Computed values

With PBE0-D3(BJ)//ωB97X-D3(BJ), we obtain for the gas-phase dissociation GeH2MeCl → GeHMeCl + H (remark: not checked against measurements) a bond strength (BDE, 0 K) of 3.38 eV.
Calculations on the gas-phase dissociation MoCpMe(CO)3 → MoCp(CO)3 + CH3 with r2SCAN-D4//ωB97X-D3(BJ) (remark: not checked against measurements) yield a bond strength (BDE, 0 K) of 1.73 eV.
Calculations on the gas-phase dissociation W(C6H6)(CO)2 → W(C6H6)(CO) + CO with r2SCAN-D4//ωB97X-D3(BJ) (remark: not checked against measurements) yield a bond strength (BDE, 0 K) of 2.78 eV.
Calculations on the reaction MnO₂Cl(g) → MnO₂(g) + Cl(g) with PBE0-D3(BJ)//ωB97X-D3(BJ) (remark: not checked against measurements; a ground state's spin is unsure) yield a bond strength (BDE, 0 K) of 3.16 eV.